DFT results

Compound	Symmetry	Method	Result
MoAg	#187	SevenNet-l3i5 (machine-learned potential)	shear modulus (VRH average) 35.26 GPa; E_VRH 99.05 GPa; elastic modulus C11 245.0 GPa; elastic modulus C12 207.5 GPa; elastic modulus C13 94.35 GPa; elastic modulus C33 285.1 GPa
TiPtNi₂Si₈	#65	revPBE	theoretical energy band gap 0.0 eV